Computed values

initially unpassivated, dimerized diamond (100) in the symmetric (2×1) structure, after adsorbing 11.9 fluorine atoms per nm², removal of one surface atom as CF4(g), 1.01 nm² cell
functional: rev-vdW-DF2//r²SCAN+rVV10
remark: not checked against measurements; an upper bound; r2SCAN+rVV10's magnetism here may be an artefact
removal energy (at the easiest site found, with any ligands taken from the surface): 7.35 eV

initially bare Ni(111), after adsorbing 9.6 S per nm², removal of one surface atom as Ni(g), 0.62 nm² cell
functional: RPBE//r²SCAN+rVV10
remark: not checked against measurements; a rebuilt layer, which a real surface needn't reach; an upper bound; its electronic state is in doubt
removal energy (at the easiest site found, with any ligands taken from the surface): 4.32 eV

Mo(110) slab, initially bare, with H surface coverage of 10.7 atoms per square nanometre, removal of one surface atom as Mo(g), 0.84 nm² cell
functional: RPBE//r²SCAN+rVV10
remark: not checked against measurements; an upper bound
removal energy (at the easiest site found, with any ligands taken from the surface): 6.99 eV

F/Si(100), coverage 5.1 F nm⁻², adsorbed on the clean p(2×2) buckled-dimer reconstruction, removal of one surface atom as SiF(g), 1.18 nm² cell
functional: r²SCAN+rVV10
remark: not checked against measurements; an upper bound
removal energy (at the easiest site found, with any ligands taken from the surface): 5.96 eV

4H-SiC(0001), with one H on each top Si atom, after adsorbing 6.1 H per nm², removal of one surface atom as SiH2(g), 0.98 nm² cell
functional: RPBE//r²SCAN+rVV10
remark: not checked against measurements; a rebuilt layer, which a real surface needn't reach; an upper bound; on the hexagonally stacked one of this polytype's two terraces
removal energy (at the easiest site found, with any ligands taken from the surface): 3.05 eV

initially bare InP(110), after adsorbing 2.7 Cl per nm², removal of one surface atom as InCl(g), 1.47 nm² cell
functional: r²SCAN+rVV10
remark: not checked against measurements; a rebuilt layer, which a real surface needn't reach; an upper bound
removal energy (at the easiest site found, with any ligands taken from the surface): 2.60 eV

TiN(100) from a bare start, with 5.6 N per nm² substituted, each by 2 O, removal of one surface atom as Ti(g), 0.71 nm² cell
functional: RPBE//r²SCAN+rVV10
remark: not checked against measurements; a rebuilt layer, which a real surface needn't reach; an upper bound
removal energy (at the easiest site found, with any ligands taken from the surface): 7.03 eV

Rh(100) slab, initially bare, with O surface coverage of 7.0 atoms per square nanometre, removal of one surface atom as Rh(g), 1.15 nm² cell
functional: rev-vdW-DF2//r²SCAN+rVV10
remark: not checked against measurements; an upper bound; r2SCAN+rVV10's magnetism here may be an artefact
removal energy (at the easiest site found, with any ligands taken from the surface): 6.82 eV